Computed values

When Na₂MgSnSe₄ (I4̄) is calculated with r2SCAN+D3(BJ)-ATM, the average ε∞ is 4.456, the zero-frequency electronic refractive index (directional average) is 2.111 and the optical anisotropy Δn (ne − no) is 0.022.